First-principles data

Au₃SnBi₂ (#63) by r2SCAN+rVV10 => reflectivity (450 nm) 62 %, reflectivity (550 nm) 66 %, reflectivity (633 nm) 69 %, reflectivity (650 nm) 70 %